La2Cu9Mn3As7 in P-6 by DFT (PBEsol) (remark: not the ground state) => density of electronic states g(E) within roughly 0.4 eV on either side of the Fermi level 0.399 states/eV per atom, spin polarization around the Fermi energy -15.28 %, maximum atom-resolved spin moment 3.630 Bohr magnetons
Pt3Ag3Te8 in R-3m, neutral Pt self-interstitial (Pt(i)), 28-site supercell, all Δμ = 0 relative to the elemental phases by SevenNet-0 (machine-learned potential) => formation enthalpy 0.20 eV